DFT results

r2SCAN gives La2NiO4 [Fmmm] ([001]–[110] shear strain: +6.75%) (remark: doubtful: two programs disagree under PBEsol) a computed band gap of 1.18 eV. In the lab, unstrained La2NiO4 (K2NiF4 type) shows a band gap of 4.0 eV (stoichiometric).